First-principles data

[transition-state theory on optB88-vdW//r2SCAN+rVV10] clean (111) surface of copper, reaction Hf(NO3)4 → HfN4O12* (with its ring open) at a full inhibitor layer of aniline (bound by aniline → C6H6N* + ½ H2; 5.4 per nm²), 1.48 nm² supercell, gas pressure 10 Pa (remark: not checked against measurements; a surface atom is drawn up, over an unknown barrier; an unconfirmed saddle; its electronic state is in doubt; with estimated vibrations): Arrhenius activation energy referenced to the adsorbed state at 250 °C = 1.26 eV, log10 of the forward rate constant from the adsorbed state (s⁻¹) at 250 °C = 0.9, log kb (base 10, backward reaction, s⁻¹) at 250 °C = 3.8, lg(rf / s⁻¹) per site, reverse reaction excluded, T = 250 °C = -7.4
[transition-state theory on r2SCAN+rVV10] bare Ru(0001), reaction Hf(NO3)4 → HfN4O12* (with its ring open) at a full inhibitor layer of acetic acid (bound by AcOH → C2H3O2* + ½ H2; 7.6 per nm²), 1.57 nm² cell, gas at 10 Pa (remark: not checked against measurements; an inhibitor lifts off the surface, over an unknown barrier; includes a rearrangement of the surface; the adsorbed precursor is ionized, so this holds only at about one per cell; the inhibitors move aside, over an unknown barrier; with estimated vibrations): Arrhenius activation energy referenced to the adsorbed state at 250 °C = 0.44 eV, log10(A / s⁻¹) for the reaction from the adsorbed state at 250 °C = 12.0, log10 of the forward rate constant from the adsorbed state (s⁻¹) at 250 °C = 7.7
[transition-state theory on rev-vdW-DF2//r2SCAN+rVV10] hydroxylated α-cristobalite SiO2(101) (4.9 single silanols/nm²), reaction O-H* + HfCl4 → O-HfCl3* + HCl, 1.63 nm² supercell, gas pressure 10 Pa (remark: this method missed its lab check on sticking probabilities; a higher saddle may lie on the way): Arrhenius activation energy referenced to the adsorbed state at 250 °C = 0.19 eV, log10 of the forward rate constant from the adsorbed state (s⁻¹) at 250 °C = 11.0, log kb (base 10, backward reaction, s⁻¹) at 250 °C = 12.1, decadic logarithm of the reaction probability per incident molecule at 250 °C = 0.0
[transition-state theory on r2SCAN+rVV10] a-Al2O3 (7.2 OH/nm²), reaction [C6H5O]* + MoCl5 → Cl* + [C6H5O]MoCl4 at a full inhibitor layer of phenol (bound by phenol + OH* → C6H5O* + H2O; 3.6 per nm²), 1.11 nm² supercell, gas pressure 10 Pa (remark: not checked against measurements; from a constrained structure, not a true saddle; one patch of a glass that a learned potential made; the constraint may raise the top; the products lie above the transition state; the slab has a lower form; with estimated vibrations): Arrhenius activation energy referenced to the adsorbed state at 400 °C = 0.87 eV, log10(A / s⁻¹) for the reaction from the adsorbed state at 400 °C = 10.3, log10 of the forward rate constant from the adsorbed state (s⁻¹) at 400 °C = 3.8, decadic logarithm of the reaction probability per incident molecule at 400 °C = -8.7
[transition-state theory on optB88-vdW//r2SCAN+rVV10] a-TiO2 (4.1 OH/nm²), reaction O-H* + HfCl4 → O-HfCl3* + HCl at a full inhibitor layer of trimethoxy(propyl)silane (bound by Si(nPr)(OMe)3 + H* → SiC5H13O2* + CH4O; 2.0 per nm²), less one molecule per cell,, 1.46 nm² supercell, gas pressure 10 Pa (remark: not checked against measurements; an unconfirmed saddle; one patch of a glass that a learned potential made; with estimated vibrations): Arrhenius activation energy referenced to the adsorbed state at 250 °C = 0.61 eV, log10 of the forward rate constant from the adsorbed state (s⁻¹) at 250 °C = 7.3, log kb (base 10, backward reaction, s⁻¹) at 250 °C = 12.2, decadic logarithm of the reaction probability per incident molecule at 250 °C = 0.0
[transition-state theory on optB88-vdW//r2SCAN+rVV10] amorphous HfO2 with 6.7 OH per nm², reaction O-H* + SiMe3(NHSiMe3) → O-SiMe3* + SiMe3(NH2) (SiMe3(NHSiMe3) = hexamethyldisilazane), 1.19 nm² cell, gas at 10 Pa (remark: r2SCAN+rVV10 missed its lab check on sticking probabilities; a lower path may exist; one patch of a glass that a learned potential made): Arrhenius activation energy referenced to the adsorbed state at 250 °C = 0.95 eV, log10 of the forward rate constant from the adsorbed state (s⁻¹) at 250 °C = 2.3, log kb (base 10, backward reaction, s⁻¹) at 250 °C = -1.2, decadic logarithm of the reaction probability per incident molecule at 250 °C = -6.0
[transition-state theory on optB88-vdW//r2SCAN+rVV10] clean (0001) surface of cobalt, reaction TiCl4 → TiCl3* + Cl*, 0.84 nm² supercell, gas pressure 10 Pa (remark: r2SCAN+rVV10 missed its lab check on sticking probabilities): Arrhenius activation energy referenced to the adsorbed state at 250 °C = 0.23 eV, log10 of the forward rate constant from the adsorbed state (s⁻¹) at 250 °C = 10.7, log kb (base 10, backward reaction, s⁻¹) at 250 °C = 10.0, lg(rf / s⁻¹) per site, reverse reaction excluded, T = 250 °C = 4.2
[transition-state theory on HSE06-D3(BJ)//r2SCAN+rVV10] amorphous Si3N4 with 4.3 NH2 and 4.3 NH per nm², reaction N-H* + Hf(MeCp)2Me2 → N-Hf(MeCp)2Me* + CH4 (Hf(MeCp)2Me2 = dimethylbis(methylcyclopentadienyl)hafnium), 2.33 nm² cell, gas at 10 Pa (remark: r2SCAN+rVV10 missed its lab check on sticking probabilities; its edge-sharing tetrahedra may be unusually reactive; one patch of a glass that a learned potential made; the slab has a lower form): Arrhenius activation energy referenced to the adsorbed state at 250 °C = 0.92 eV, log10 of the forward rate constant from the adsorbed state (s⁻¹) at 250 °C = 1.9, log kb (base 10, backward reaction, s⁻¹) at 250 °C = -12.4, decadic logarithm of the reaction probability per incident molecule at 250 °C = -7.4
[transition-state theory on ωB97M-V//r2SCAN+rVV10] a-Ta2O5 (4.7 OH/nm²), reaction O-H* + Ru(acac)2(CO)2 → O-Ru(acac)(CO)2* + Hacac (Ru(acac)2(CO)2 = bis(acetylacetonato)dicarbonylruthenium), 1.27 nm² supercell, gas pressure 10 Pa (remark: r2SCAN+rVV10 missed its lab check on sticking probabilities; crowded by its periodic images; one patch of a glass that a learned potential made; the saddle may be that of another motion; the slab has a lower form): Arrhenius activation energy referenced to the adsorbed state at 250 °C = 1.39 eV, log10 of the forward rate constant from the adsorbed state (s⁻¹) at 250 °C = 0.1, log kb (base 10, backward reaction, s⁻¹) at 250 °C = 10.0, decadic logarithm of the reaction probability per incident molecule at 250 °C = -4.8
[transition-state theory on r2SCAN+rVV10] clean (110) surface of tungsten, reaction HfCl4 → HfCl3* + Cl* at a full inhibitor layer of C6H6 (bound by C6H6 → C6H5* + ½ H2; 2.7 per nm²), less one molecule per cell,, 1.48 nm² supercell, gas pressure 10 Pa (remark: not checked against measurements; from a constrained structure, not a true saddle; with estimated vibrations): Arrhenius activation energy referenced to the adsorbed state at 250 °C = 0.03 eV, log10(A / s⁻¹) for the reaction from the adsorbed state at 250 °C = 13.1, log10 of the forward rate constant from the adsorbed state (s⁻¹) at 250 °C = 12.8, log kb (base 10, backward reaction, s⁻¹) at 250 °C = 12.0, lg(rf / s⁻¹) per site, reverse reaction excluded, T = 250 °C = 4.1
[transition-state theory on r2SCAN+rVV10] clean (100)-oriented TiN surface, reaction RuO4 → RuO3* + O* at a full inhibitor layer of butanethiol (bound by BuSH → C4H9S* + ½ H2; 5.6 per nm²), less one molecule per cell,, 1.78 nm² supercell, gas pressure 10 Pa (remark: not checked against measurements; from a constrained structure, not a true saddle; its electronic state is in doubt; the adsorbed precursor is ionized, so this holds only at about one per cell; the inhibitors move aside, over an unknown barrier; the reference layer relaxed to a lower form; the top may be a constrained point on the way into the layer; with estimated vibrations): Arrhenius activation energy referenced to the adsorbed state at 250 °C = 0.47 eV, log10(A / s⁻¹) for the reaction from the adsorbed state at 250 °C = 12.1, log10 of the forward rate constant from the adsorbed state (s⁻¹) at 250 °C = 7.6
[transition-state theory on HSE06-D3(BJ)//r2SCAN+rVV10] Cu2O(100) with a bridging OH density of 5.6 nm⁻², as a model of the native oxide on Cu, reaction C4H9S* + H2O → BuSH + OH* at a full inhibitor layer of butanethiol (bound by BuSH + OH* → C4H9S* + H2O; 5.6 per nm²), 1.43 nm² supercell, gas pressure 10 Pa (remark: r2SCAN+rVV10 missed its lab check on layers' densities and losses): Arrhenius activation energy referenced to the adsorbed state at 250 °C = 2.14 eV, log10 of the forward rate constant from the adsorbed state (s⁻¹) at 250 °C = -10.9, decadic logarithm of the reaction probability per incident molecule at 250 °C = -23.8
[transition-state theory on HSE06-D3(BJ)//r2SCAN+rVV10] hydroxylated monoclinic ZrO2(-111), with 4.5 bridging OH per nm², reaction O-H* + Hf(NO3)4 → O-Hf(NO3)3* + HNO3, 1.33 nm² cell, gas at 10 Pa (remark: r2SCAN+rVV10 missed its lab check on sticking probabilities; a higher saddle may lie on the way; a lower path may exist; includes a rearrangement of the surface; the adsorbed molecule has a nearly broken bond; the saddle may be that of another motion): Arrhenius activation energy referenced to the adsorbed state at 250 °C = 1.78 eV, log10 of the forward rate constant from the adsorbed state (s⁻¹) at 250 °C = -3.9
[transition-state theory on r2SCAN+rVV10] Si0.5Ge0.5(100)-p(2×2) (bare surface, buckled dimers), reaction SiHCl3 → SiHCl2* + Cl*, 1.22 nm² supercell, gas pressure 10 Pa (remark: this method missed its lab check on sticking probabilities; a lower path may exist; one random arrangement of the alloy): Arrhenius activation energy referenced to the adsorbed state at 250 °C = 0.28 eV, log10(A / s⁻¹) for the reaction from the adsorbed state at 250 °C = 11.8, log10 of the forward rate constant from the adsorbed state (s⁻¹) at 250 °C = 9.1, log kb (base 10, backward reaction, s⁻¹) at 250 °C = -6.5, decadic logarithm of the reaction probability per incident molecule at 250 °C = -3.6
[transition-state theory on rev-vdW-DF2//r2SCAN+rVV10] bare C54-TiSi2(001), reaction [C2H6N]* + Ru(tmm)(CO)3 → [C2H6N]Ru(tmm)(CO)2* + CO (Ru(tmm)(CO)3 = tricarbonyl(trimethylenemethane)ruthenium) at a full inhibitor layer of bis(dimethylamino)dimethylsilane (bound by SiMe2(NMe2)2 → SiC4H12N* + C2H6N*; 1.3 per nm²), 1.57 nm² cell, gas at 10 Pa (remark: not checked against measurements; a higher saddle may lie on the way; from a constrained structure, not a true saddle; the constraint may raise the top; the slab has a lower form; the true top may be higher; with estimated vibrations): Arrhenius activation energy referenced to the adsorbed state at 250 °C = 3.47 eV, log10 of the forward rate constant from the adsorbed state (s⁻¹) at 250 °C = -20.4, decadic logarithm of the reaction probability per incident molecule at 250 °C = -31.3
[transition-state theory on r2SCAN+rVV10] bare Mo(110), reaction Ti(NMe2)4 → C8H23N4Ti* + H* (by C-H scission; Ti(NMe2)4 = tetrakis(dimethylamido)titanium), 1.12 nm² cell, gas at 10 Pa (remark: this method missed its lab check on sticking probabilities): Arrhenius activation energy referenced to the adsorbed state at 250 °C = 0.33 eV, log10(A / s⁻¹) for the reaction from the adsorbed state at 250 °C = 13.1, log10 of the forward rate constant from the adsorbed state (s⁻¹) at 250 °C = 10.0, log kb (base 10, backward reaction, s⁻¹) at 250 °C = -0.6, decadic logarithm of the reaction probability per incident molecule at 250 °C = 0.0